Simulation summary

Task: estimate the rev-vdW-DF2 result for Si(CH$_{3}$)$_{3}$(N(C(CH$_{3}$)(NCH$_{3}$))(CH$_{3}$))* → Si(CH$_{3}$)$_{2}$(N(C(CH$_{3}$)(NCH$_{3}$))(CH$_{3}$))* + CH$_{3}$* on Co(0001).
Answer: breaking Si-C bond distance at the TS 2.01 Å, absolute value of the transition-state imaginary frequency, frozen slab 140 cm^-1, Bader charge on the adsorbate in the transition state (net) -0.41 e and E$_{ZPE}$(TS) − E$_{ZPE}$(IS) -0.03 eV